Task: estimate the PBEsol+SOC result for HfAg8 [I4/mmm].
Answer: density of states within about 0.2 eV of the Fermi energy 0.560 states/eV per atom

Task: estimate the LDA result for TaRuCoGa [F-43m] (+2% (111) biaxial strain).
Answer: density of states within about 0.2 eV of the Fermi energy 0.698 states/eV per atom, average band velocity magnitude at EF 2.499 10⁵ m/s, spin polarization near EF 25.21 %, largest single-site spin moment (m_max) 0.608 μB, MCA energy (positive for easy-axis anisotropy) 0.009 meV atom⁻¹ and MAE per unit volume (positive for easy-axis anisotropy) 0.108 MJ/m³

Q: What does PBEsol give for PbCd2Se2Te [P3m1]?
A: The density of states within about 0.2 eV of the Fermi energy is 0.093 states/eV per atom, the GH is 25.36 GPa, the Young's modulus E in the Hill approximation is 66.74 GPa, the C11 is 91.71 GPa, the C12 is 43.17 GPa and the C13 is 46.35 GPa.

Q: What does PBEsol give for BaSbAs2 [C2/m] (P = 4 GPa)?
A: The density of states within about 0.2 eV of the Fermi energy is 0.169 states/eV per atom.

Q: What does PBEsol give for VSiGe [P3_112]?
A: The density of states within about 0.2 eV of the Fermi energy is 0.608 states/eV per atom.

Task: estimate the LDA+SOC result for Ni3Au2Zn3 [P-4m2] (uniaxial strain ∥ [001]: +1.5%, transverse dimensions constant).
Answer: density of states within about 0.2 eV of the Fermi energy 0.442 states/eV per atom

Q: What does HSE06 give for TiNb2 [Cmcm] (+2% biaxial strain in (100), no Poisson relaxation)?
A: The density of states within about 0.2 eV of the Fermi energy is 1.058 states/eV per atom, the E_strained − E_unstrained is 14.40 meV atom⁻¹ and the mean in-plane stress σ∥ (positive = tensile) is 6.183 GPa.

Q: What does HSE06 give for Hf6CuTeSe [P-6]?
A: The density of states within about 0.2 eV of the Fermi energy is 0.369 states/eV per atom.

Task: estimate the MS0 result for Pt3Ni3GeSi2 [I-4m2] (P = 2 GPa).
Answer: density of states within about 0.2 eV of the Fermi energy 0.313 states/eV per atom

Q: What does LDA give for HfZr2N [Cmc2_1]?
A: The density of states within about 0.2 eV of the Fermi energy is 0.682 states/eV per atom.

Task: estimate the PBEsol result for PtFe2CoNi [P4mm].
Answer: density of states within about 0.2 eV of the Fermi energy 0.972 states/eV per atom, spin polarization near EF -54.41 % and largest single-site spin moment (m_max) 2.858 μB

Q: What does optB88-vdW give for Ag4Sn [C2/m] (+3.6% biaxial strain in the (100) plane, other dimensions held)?
A: The density of states within about 0.2 eV of the Fermi energy is 0.290 states/eV per atom.

Q: What does HSE06 give for Y3RuPb3Ge2 [P-62m] (cell parameters taken from Y3RuGa3Ge2) (remark: doubtful)?
A: The density of states within about 0.2 eV of the Fermi energy is 0.348 states/eV per atom.

Q: What does optPBE-vdW give for Ti3Ru2Mg3 [P-62m]?
A: The density of states within about 0.2 eV of the Fermi energy is 0.909 states/eV per atom.

Task: estimate the LDA result for TaNbS [P4mm].
Answer: density of states within about 0.2 eV of the Fermi energy 0.586 states/eV per atom

Q: What does TM give for Nb3Ta7 [C2/m]?
A: The density of states within about 0.2 eV of the Fermi energy is 1.421 states/eV per atom.

Q: What does HISS give for NiAu2InBi [P3m1]?
A: The density of states within about 0.2 eV of the Fermi energy is 0.335 states/eV per atom.

Q: What does HSE06 give for TiSi2-type titanium digermanide (+0.5% (010) biaxial strain)?
A: The density of states within about 0.2 eV of the Fermi energy is 0.276 states/eV per atom, the E_strained − E_unstrained is 0.844 meV atom⁻¹ and the mean in-plane stress σ∥ (positive = tensile) is 1.810 GPa.

Task: estimate the PBEsol result for FeCo4Sn5 [P4/mmm].
Answer: density of states within about 0.2 eV of the Fermi energy 0.791 states/eV per atom and spin polarization near EF -41.66 %

Task: estimate the LDA result for Hf2Ta5 [I4/mmm].
Answer: density of states within about 0.2 eV of the Fermi energy 1.475 states/eV per atom

Task: estimate the rev-vdW-DF2 result for Ti3Te4 [R-3m].
Answer: density of states within about 0.2 eV of the Fermi energy 0.874 states/eV per atom

Task: estimate the PBEsol result for MoCo4Al5 [P4/mmm] (-1% (100) biaxial strain).
Answer: density of states within about 0.2 eV of the Fermi energy 0.634 states/eV per atom, E_strained − E_unstrained 1.653 meV atom⁻¹ and mean in-plane stress σ∥ (positive = tensile) -2.260 GPa

Q: What does HSE03 give for rock-salt InP [Fm-3m] (+2.4% uniaxial strain along [110], other dimensions held)?
A: The density of states within about 0.2 eV of the Fermi energy is 0.469 states/eV per atom and the average band velocity magnitude at EF is 7.691 10⁵ m/s.

Q: What does TASK give for NbMo2Se4Te2 [P3m1]?
A: The density of states within about 0.2 eV of the Fermi energy is 0.434 states/eV per atom.